With LAK on r2SCAN geometries, we obtain for an In atom (bonded to 6 O at 2.11 to 2.31 Å) in amorphous In-Ga-Zn oxide (In:Ga:Zn = 4:2:3) (defect-free, quenched sample 3) (remark: such values missed their lab check, which had only other elements; a learned potential made the glass) a quadrupole coupling C_Q of ¹¹⁵In of 152 MHz.

Calculations on an In atom (bonded to 5 O; 2.95 Å from the defect) at an O vacancy holding two H (charge +2; as one H on metal and a hydroxyl; the missing O was bonded to 4 In; nearest metals In at 2.1 Å, In at 2.5 Å, In at 2.8 Å, In at 2.9 Å and In at 3.5 Å) in am-In$_{2}$O$_{3}$ with r2SCAN (remark: such values missed their lab check, which had only other elements; a learned potential made the glass) yield a quadrupole coupling C_Q of ¹¹⁵In of 279 MHz and a field-gradient asymmetry η of 0.51.

Calculations on an In atom (bonded to 6 O; 3.51 Å from the defect) at an O vacancy holding two H (charge 0; as two H on metals; the missing O was bonded to 1 In, 1 Ga and 2 Zn; nearest metals Zn at 2.0 Å, Zn at 2.0 Å, Ga at 2.5 Å, In at 2.8 Å and Zn at 3.1 Å) in a-In–Ga–Zn–O with cation ratio In:Ga:Zn = 2:1:2 with r2SCAN (remark: such values missed their lab check, which had only other elements; a learned potential made the glass; includes a lasting rearrangement of the glass) yield a quadrupole coupling C_Q of ¹¹⁵In of 192 MHz and a field-gradient asymmetry η of 0.42.

With HSE06 on r2SCAN geometries, we obtain for an In atom (bonded to 5 O at 2.09 to 2.23 Å) in amorphous In-Zn oxide (In:Zn = 1:2) (defect-free, quenched sample 2) (remark: such values missed their lab check, which had only other elements; a learned potential made the glass) a quadrupole coupling C_Q of ¹¹⁵In of 204 MHz.

Calculations on an In atom (bonded to 5 O at 2.08 to 2.31 Å) in am-InGaZnO$_{4}$ (quenched sample no. 7, free of defects) with r2SCAN (remark: such values missed their lab check, which had only other elements; a learned potential made the glass) yield a quadrupole coupling C_Q of ¹¹⁵In of 170 MHz and a field-gradient asymmetry η of 0.14.

With r2SCAN with semicore states, we obtain for an In atom (bonded to 6 O at 2.10 to 2.29 Å) in amorphous In-Ga-Zn oxide (In:Ga:Zn = 1:2:1) (defect-free, quenched sample 3) (remark: such values missed their lab check, which had only other elements; a learned potential made the glass) a quadrupole coupling C_Q of ¹¹⁵In of 102 MHz.

With r2SCAN, we obtain for an In atom (bonded to 5 O; 2.89 Å from the defect) at interstitial H (charge -1; as H on metal; nearest metals In at 1.8 Å, In at 2.0 Å, In at 2.9 Å, Zn at 3.0 Å and Zn at 3.0 Å) in a-In–Ga–Zn–O with cation ratio In:Ga:Zn = 1:1:2 (remark: such values missed their lab check, which had only other elements; a learned potential made the glass; usually not the lowest form at this charge; includes a lasting rearrangement of the glass) a quadrupole coupling C_Q of ¹¹⁵In of -138 MHz and a field-gradient asymmetry η of 0.74.

Calculations on an In atom (bonded to 5 O and 1 H; to 6 O without the defect; 2.20 Å from the defect) at an O vacancy holding one H (charge +1; as H on metal; the missing O was bonded to 2 In and 1 Zn; nearest metals In at 2.0 Å, Zn at 2.1 Å, In at 2.2 Å, In at 3.1 Å and Zn at 3.7 Å) in amorphous In-Zn oxide (In:Zn = 1:1) with LAK on r2SCAN geometries (remark: such values missed their lab check, which had only other elements; a learned potential made the glass) yield a quadrupole coupling C_Q of ¹¹⁵In of 240 MHz.

Calculations on an In atom (bonded to 5 O; to 4 O without the defect; 3.21 Å from the defect) at an O vacancy holding one H (charge +1; as H on metal; the missing O was bonded to 3 In; nearest metals In at 1.8 Å, In at 2.2 Å, In at 2.3 Å, In at 3.2 Å and In at 3.6 Å) in a-In–Ga–Zn–O with cation ratio In:Ga:Zn = 10:1:1 with r2SCAN (remark: such values missed their lab check, which had only other elements; a learned potential made the glass) yield a quadrupole coupling C_Q of ¹¹⁵In of 235 MHz and a field-gradient asymmetry η of 0.50.

Calculations on an In atom (bonded to 6 O at 2.06 to 2.39 Å) in a-In–Ga–Zn–O with cation ratio In:Ga:Zn = 2:2:1 (quenched sample no. 4, free of defects) with r2SCAN (remark: such values missed their lab check, which had only other elements; a learned potential made the glass) yield a quadrupole coupling C_Q of ¹¹⁵In of 275 MHz and a field-gradient asymmetry η of 0.80.

Calculations on an In atom (bonded to 5 O at 2.06 to 2.19 Å) in amorphous In-Ga-O with In:Ga = 1:1 (quenched sample no. 4, free of defects) with r2SCAN with semicore states (remark: such values missed their lab check, which had only other elements; a learned potential made the glass) yield a quadrupole coupling C_Q of ¹¹⁵In of 299 MHz.

With r2SCAN, we obtain for an In atom (bonded to 6 O; to 5 O without the defect; 2.73 Å from the defect) at interstitial H (charge +1; as a hydroxyl; nearest metals Ga at 2.4 Å, In at 2.7 Å, Ga at 2.8 Å, Ga at 3.0 Å and In at 3.2 Å) in amorphous In-Ga-O with In:Ga = 2:1 (remark: such values missed their lab check, which had only other elements; a learned potential made the glass; the sign means little, as η is near 1) a quadrupole coupling C_Q of ¹¹⁵In of -258 MHz and a field-gradient asymmetry η of 0.98.